Compound  System  Theory  Remark  Minimum interatomic separation R_min in a collision at 1 eV [Å]  Minimum interatomic separation R_min in a collision at 3 eV [Å]  Minimum interatomic separation R_min in a collision at 10 eV [Å]  Minimum interatomic separation R_min in a collision at 30 eV [Å]
an isolated pair of neutral Os and Tl atoms  lowest electronic state found, head-on collision, by centre-of-mass energy  scalar-relativistic CCSD(T)  not checked against measurements; lacks spin-orbit coupling, which matters here; less sure, as one determinant describes the pair poorly  2.116  2.011  1.819  1.579